Compound	System	Theory	Remark	Harmonic O-H stretch wavenumber [cm-1]	O-H bond length [Å]	Bader charge of H [e]
interstitial H in amorphous In-Ga oxide (In:Ga = 1:5)	charge +1, as a hydroxyl whose O is bonded to Ga at 1.90 Å, Ga at 2.06 Å, with the next O 1.95 Å from H	r2SCAN	a learned potential made the glass; this method's wavenumbers just missed their lab check	3528	0.977	0.63
interstitial H in amorphous In-Ga oxide (In:Ga = 1:1)	charge -1, as a hydroxyl whose O is bonded to In at 2.13 Å, In at 2.26 Å, In at 2.56 Å, with the next O 1.97 Å from H	r2SCAN	a learned potential made the glass; this method's wavenumbers just missed their lab check	3485	0.979	0.61
amorphous indium gallium zinc oxide (In:Ga:Zn = 2:1:3 in atomic ratio) with interstitial hydrogen	q = +1, H attached to an O that binds Zn at 2.12 Å, In at 2.18 Å and In at 2.19 Å, with the second-nearest O 1.77 Å from H	r2SCAN	a learned potential made the glass; this method's wavenumbers just missed their lab check	3142	0.996	0.62
amorphous indium gallium zinc oxide (In:Ga:Zn = 5:1:3 in atomic ratio) with interstitial hydrogen	q = +1, O–H group with O–Zn = 2.02, 2.03, 2.08 Å and H···O = 1.72 Å to the next O	r2SCAN	a learned potential made the glass; this method's wavenumbers just missed their lab check	3110	0.997	0.61
H_i defect in amorphous In-Ga oxide, cation ratio In:Ga = 1:2	q = -1, H attached to an O that binds Ga at 1.91 Å, In at 2.25 Å and In at 2.61 Å, with the second-nearest O 1.87 Å from H	r2SCAN	a learned potential made the glass; this method's wavenumbers just missed their lab check	3338	0.986	0.62
interstitial H in amorphous In-Zn oxide (In:Zn = 5:1)	charge -1, as a hydroxyl whose O is bonded to Zn at 2.02 Å, In at 2.19 Å, Zn at 2.40 Å, with the next O 1.84 Å from H	r2SCAN	a learned potential made the glass; this method's wavenumbers just missed their lab check	3281	0.989	0.61
H_i defect in amorphous In-Zn oxide, cation ratio In:Zn = 1:2	q = +1, O–H group with O–Zn = 1.95, 1.97, 2.03 Å and H···O = 1.53 Å to the next O	r2SCAN	a learned potential made the glass; this method's wavenumbers just missed their lab check	2511	1.027	0.63
amorphous indium gallium zinc oxide (In:Ga:Zn = 3:2:1 in atomic ratio) with interstitial hydrogen	q = +1, hydroxyl, r(O–Ga) = 1.87 Å, r(O–In) = 2.07 Å, r(H···O) = 1.58 Å for the next-nearest O	r2SCAN	a learned potential made the glass; this method's wavenumbers just missed their lab check	2671	1.019	0.64
interstitial H in amorphous In-Ga-Sn-Zn oxide (In:Ga:Sn:Zn = 2:1:1:2)	q = -1, hydroxyl, r(O–Ga) = 1.91 Å, r(O–Zn) = 2.13 Å, r(H···O) = 1.88 Å for the next-nearest O	r2SCAN	a learned potential made the glass; this method's wavenumbers just missed their lab check	3602	0.971	0.61
H_i defect in amorphous Ga-Zn oxide, cation ratio Ga:Zn = 1:1	q = -1, O–H group with O–Zn = 2.00, 2.03, 2.04 Å and H···O = 1.58 Å to the next O	r2SCAN	a learned potential made the glass; this method's wavenumbers just missed their lab check	3094	0.996	0.62
amorphous indium gallium zinc oxide (In:Ga:Zn = 1:3:2 in atomic ratio) with interstitial hydrogen	q = -1, H attached to an O that binds Ga at 2.05 Å, Zn at 2.09 Å and Zn at 2.30 Å, with the second-nearest O 2.22 Å from H	r2SCAN	a learned potential made the glass; this method's wavenumbers just missed their lab check	3637	0.971	0.57
amorphous indium gallium zinc oxide (In:Ga:Zn = 2:2:1 in atomic ratio) with interstitial hydrogen	charge +1 (hydroxyl), O–Ga bond lengths 1.97 and 1.99 Å, O–Zn 2.37 Å, H to next O 1.69 Å	r2SCAN	a learned potential made the glass; this method's wavenumbers just missed their lab check	3200	0.990	0.61
H_i defect in amorphous Sn-Zn oxide, cation ratio Sn:Zn = 1:2	q = -1, hydroxyl, r(O–Zn) = 1.99 Å, r(O–Sn) = 2.15 Å, r(H···O) = 1.69 Å for the next-nearest O	r2SCAN	a learned potential made the glass; this method's wavenumbers just missed their lab check	3421	0.978	0.61
amorphous indium gallium zinc oxide (In:Ga:Zn = 4:2:3 in atomic ratio) with interstitial hydrogen	net charge +1, hydroxide with Zn–O = 1.97 and 2.24 Å, In–O = 2.15 Å, shortest noncovalent H···O distance 1.69 Å	r2SCAN	a learned potential made the glass; this method's wavenumbers just missed their lab check	2948	1.005	0.62
interstitial H in amorphous InGaZnO4 (cooled at 3 K/ps)	charge +1, as a hydroxyl whose O is bonded to Ga at 1.84 Å, Zn at 2.02 Å, with the next O 1.95 Å from H	r2SCAN	a learned potential made the glass; this method's wavenumbers just missed their lab check	3380	0.983	0.63
interstitial H in amorphous In-Zn oxide (In:Zn = 1:1)	charge +1, as a hydroxyl whose O is bonded to Zn at 1.96 Å, Zn at 2.05 Å, In at 2.25 Å, with the next O 2.06 Å from H	r2SCAN	a learned potential made the glass; this method's wavenumbers just missed their lab check	3535	0.976	0.60